DFT results

Calculations on Ga$_{3}$BP$_{3}$Sb [#38] with DFT (PBEsol) yield a lowest optical phonon at the zone centre (negative if imaginary) of 74.10 cm⁻¹.